Re3W8C6 (P-3m1, #164) by r²SCAN -> density 17.21 g/cm³, energy above competing phases 119 meV/atom, cohesive energy 7.78 eV/atom, states at Fermi level 0.35 per eV per atom
Sc5Eu2O9 (C2/m, #12) by r²SCAN -> density 5.68 g/cm³, energy above competing phases 23 meV/atom, cohesive energy 6.71 eV/atom, states at Fermi level 0.10 per eV per atom
TaAgCl7 (P-1, #2) by r2SCAN+rVV10 -> density 3.78 g/cm³, energy above competing phases 32 meV/atom, cohesive energy 3.56 eV/atom
NbZrSi (I4/mmm, #139) by GGA-PBE -> density 6.46 g/cm³, cohesive energy 6.67 eV/atom, states at Fermi level 0.47 per eV per atom
SnNiLi (P6_3/mmc, #194) by r²SCAN -> density 6.74 g/cm³, energy above competing phases 24 meV/atom, cohesive energy 3.46 eV/atom, states at Fermi level 0.36 per eV per atom
Ti3FeCo2 (P4/mmm) by r²SCAN -> density 6.60 g/cm³, energy above competing phases 2 meV/atom, cohesive energy 5.05 eV/atom, states at Fermi level 0.48 per eV per atom
LuRbCl4 (Pbcn, #60) by r2SCAN+rVV10 -> density 3.29 g/cm³, energy above competing phases 32 meV/atom, cohesive energy 4.31 eV/atom
HgTaS3 (Cmcm) by rev-vdW-DF2 -> density 7.78 g/cm³, states at Fermi level 0.387 per eV per atom
VAs2 (Immm) by r2SCAN+rVV10 -> density 6.89 g/cm³, energy above competing phases 99 meV/atom, cohesive energy 4.05 eV/atom, states at Fermi level 0.16 per eV per atom
TiScLiO4 (Imma, #74) by r²SCAN -> density 3.44 g/cm³, cohesive energy 6.37 eV/atom
RhSi (P6_3/mmc, #194) by r²SCAN -> density 7.45 g/cm³, energy above competing phases 192 meV/atom, cohesive energy 5.71 eV/atom, states at Fermi level 0.34 per eV per atom; vs expt.: RhSi (cubic, P213): density 8.513 g/cm³
BiAg2TeI3 (Amm2, #38) by r2SCAN+rVV10 -> density 6.47 g/cm³, energy above competing phases 34 meV/atom, cohesive energy 2.55 eV/atom
mariinskite (Cr2BeO4) by r²SCAN -> density 4.66 g/cm³, energy above competing phases -8 meV/atom, cohesive energy 5.76 eV/atom; vs expt.: density 4420 kg/m³
Fe2Hf3H8 (Cmmm, #65) by r²SCAN -> density 10.23 g/cm³, energy above competing phases 76 meV/atom, cohesive energy 3.95 eV/atom, states at Fermi level 0.09 per eV per atom
hexagonal OsB by GGA-PBE -> density 15.98 g/cm³, energy above competing phases -25 meV/atom, cohesive energy 7.56 eV/atom, states at Fermi level 0.28 per eV per atom
Fe2BiRbO5 (P2/c, #13) by r2SCAN+rVV10 -> density 6.02 g/cm³, energy above competing phases -14 meV/atom, cohesive energy 4.73 eV/atom
W3Se2S4 (Cmcm) by r2SCAN+rVV10 -> density 8.13 g/cm³, energy above competing phases 0 meV/atom, cohesive energy 5.58 eV/atom
NiNa3O3 (P-1, #2) by r²SCAN -> density 3.10 g/cm³, cohesive energy 3.72 eV/atom
CsAuCl2 (R-3m) by r2SCAN+rVV10 -> density 5.02 g/cm³, energy above competing phases 89 meV/atom, cohesive energy 3.13 eV/atom
Pt4KB4 (I4/m, #87) by GGA-PBE -> density 11.33 g/cm³, energy above competing phases 4 meV/atom, cohesive energy 5.54 eV/atom, states at Fermi level 0.33 per eV per atom
Pb2MgOsO6 (I4/m) by r²SCAN -> density 9.66 g/cm³, energy above competing phases -6 meV/atom, cohesive energy 4.82 eV/atom, states at Fermi level 0.33 per eV per atom
CrF4 (R-3) by r²SCAN -> density 3.34 g/cm³, cohesive energy 4.05 eV/atom; vs expt.: CrF4 (amorphous): density 2.89 g/cm³
Ta2EuNa2O7 (I4/mmm, #139) by r²SCAN -> density 7.09 g/cm³, energy above competing phases 13 meV/atom, cohesive energy 6.29 eV/atom, states at Fermi level 0.23 per eV per atom
Cs5Zr2Br2F11 (I4/mmm) by r²SCAN -> density 3.76 g/cm³, energy above competing phases 51 meV/atom, cohesive energy 4.72 eV/atom